{"formula": "tetragonal Mg5CdZn2O8", "sg": "#123", "case": "at p = 10 GPa", "xc": "HSE06", "change in volume [%]": -5.229}
{"formula": "Sc2N", "sg": "R-3m", "xc": "r²SCAN", "lowest optical phonon at the zone centre (negative if imaginary) [cm⁻¹]": 214.3, "resistivity from phonons at 300 K (in the basal plane) [μΩ cm]": 24.71, "resistivity from phonons at 300 K (along c) [μΩ cm]": 96.71, "electron-phonon coupling constant λ": 0.390, "electrons' mean free path at 300 K [nm]": 4.338}